Simulation summary

compound & system & method & core-level Ru 3d5/2 binding energy (from the Fermi level, calibrated to one measured line) [eV] & core-level Ru 3d5/2 binding-energy shift (relative to the substrate's own line) [eV] & initial-state part of the Ru 3d5/2 shift (relative to the substrate's own line) [eV] & final-state (screening) part of the Ru 3d5/2 shift (relative to the substrate's own line) [eV] \\
\hline
adsorbate-free Ru(0001) & surface Ru atom (bonded to 9 Ru, and to O of the adsorbate; level with the adsorbate-free surface's top heavy atom; one of 2 alike) beside intact adsorbed acetone, adsorbate coverage of 0.99 per nm² & r2SCAN ΔSCF on r2SCAN+rVV10 geometries & 279.72 & -0.28 & -0.17 & -0.11 \\